First-principles data

When a carbon dopant on a nitrogen site (CN) (next to 3 Hf and 3 Nb) in Nb₂TaHfN₄ (No. 156) (1/16 substitution) is calculated with PBE (remark: doubtful: it includes the strain energy of another functional's geometry), the substitution energy is 1.24 eV. We ran PET-MAD-S 1.6 (machine-learned potential) on Cu₂BaPAs (No. 107) and found that its elastic constant C44 is 34.32 GPa, its Poisson's ratio (Hill average) is 0.302, its longitudinal speed of sound in a polycrystal is 4.109 km/s, its transverse speed of sound in a polycrystal is 2.186 km/s and its elastic Debye temperature is 268.0 K.